{"compound": "single Al adatom at a type-A step edge (square microfacet) of Ir(111)", "method": "transition-state theory on RPBE with r2SCAN+rVV10's prefactor", "remark": "the same calculation in r2SCAN+rVV10 missed its lab check on barriers", "rate constant k(25 °C) per path for hops along the step's lower edge [s⁻¹]": 0.34, "rate constant k(100 °C) per path for hops along the step's lower edge [s⁻¹]": 170, "rate constant k(250 °C) per path for hops along the step's lower edge [s⁻¹]": 190000, "rate constant k(400 °C) per path for hops along the step's lower edge [s⁻¹]": 9.8e+06}